Calculated properties

| Compound | Space group | System | Method | Remark | Defect density required to reduce the lattice thermal conductivity by 10% at room temperature [cm⁻³] | Defect density required to reduce the lattice thermal conductivity by 50% at room temperature [cm⁻³] |
|---|---|---|---|---|---|---|
| wurtzite GaN | P63mc | interstitial Zn, neutral, averaged over directions | r²SCAN + T-matrix and Boltzmann transport | this method missed its lab check | 4.2e+18 | 6.1e+19 |
| 4H-SiC | P63mc | Al on C's site, 4H polytype, hexagonal (h) C site, charge +3, 2 unpaired electrons, Al relaxed off the site, like an interstitial beside a vacancy, no free-carrier scattering, averaged over directions | HSE06 (partly with r²SCAN force constants) + T-matrix and Boltzmann transport | the same calculation in r2SCAN missed its lab check on dopants that give free carriers; the defect's scattering is probably a little low; leaves out scattering by the defect's spin or reorientation; from a small supercell, whose images affect the defect strongly | 1.7e+18 | 3.5e+19 |
| rutile SnO2 | P42/mnm | Be on Sn's site, charge -2, Be relaxed off the site, no free-carrier scattering, averaged over directions | HSE06 (partly with r²SCAN force constants) + T-matrix and Boltzmann transport | the same calculation in r2SCAN missed its lab check on dopants that give free carriers; the defect's scattering is probably a little low | 1.2e+19 | 1.7e+20 |
| AlN | - | point defect Mo_Al, q = -1, S = 4/2, without phonon–carrier scattering, orientational average | r²SCAN + T-matrix and Boltzmann transport | this method missed its lab check on dopants that give free carriers; the defect's scattering is probably a little low; leaves out scattering by the defect's spin or reorientation; rough, as an atom is too loosely held to be harmonic | 2e+18 | 3.3e+19 |
| wurtzite BeO | P6₃mc | point defect C_Be, q = -2, C relaxed off-site to a vacancy–interstitial-like geometry, no electron–phonon scattering, isotropic average | r²SCAN + T-matrix and Boltzmann transport | this method missed its lab check on dopants that give free carriers; the defect's scattering is probably a little low | 4.1e+18 | 4.5e+19 |
| sapphire (Al₂O₃) | - | point defect Coᵢ, q = +1, S = 2/2, without phonon–carrier scattering, orientational average | PBEsol (partly with r²SCAN force constants) + T-matrix and Boltzmann transport | the same calculation in r2SCAN missed its lab check on dopants that give free carriers; the defect's scattering is probably a little low; leaves out scattering by the defect's spin or reorientation | 3.1e+19 | 5.2e+20 |
| ZnTe | - | point defect N_Te, defects of charge -1, ignoring scattering from mobile carriers | HSE06 (partly with r²SCAN force constants) + T-matrix and Boltzmann transport | the same calculation in r2SCAN missed its lab check on dopants that give free carriers; the defect's scattering is probably a little low | 1.9e+19 | 2.7e+20 |
| zinc-blende BP | F-43m | interstitial C, neutral | r²SCAN + T-matrix and Boltzmann transport | this method missed its lab check | 1.2e+18 | 2.5e+19 |